When Mn3Al4Si2 [C2, monoclinic] is calculated with r²SCAN, the incompressibility is 91 GPa.

When wurtzite LiBr is calculated with diffusion Monte Carlo on cohesion (with LDA's fixed nodes, against r2SCAN), the DMC correction to E_coh is 0.11 eV per atom.